Computed values

At the DFT (r2SCAN) level, an O atom (bonded to 2 In and 1 Zn; 3.69 Å from the defect) at an O vacancy (charge 0; the missing O was bonded to 2 In and 1 Ga; nearest metals In at 1.0 Å, In at 2.2 Å, Ga at 2.9 Å, Ga at 3.4 Å and Zn at 3.7 Å) in amorphous InGaZnO₄ quenched at 270 K/ps (remark: such values missed their lab check; a learned potential made the glass; the structure isn't a minimum in HSE06) shows a quadrupole coupling C_Q of ¹⁷O of 5.57 MHz and a field-gradient asymmetry η of 0.62.
According to ωB97M-V with measured sublimation enthalpies, the reaction Ru(acac)3(g) → Ru(s) + 15/4 C2H4(g) + 6 CO(g) + 3/2 CH4(g) (acac: acetylacetonate) (remark: this method missed its lab check) has a reaction enthalpy at 298 K of 5.09 eV.